crystal; space group; system; method; cell volume per atom [A^3/atom]
Ag3 Au3 O4; R-3m; +3.6% uniaxial strain along [0001]; MACE-MPA-0 (machine-learned potential); 17.8